Computed values

With DFT-r2SCAN, we obtain for Rb3Fr2F6 (C2/m) a site-resolved magnetic moment (Fr) of 0.05 μ_B.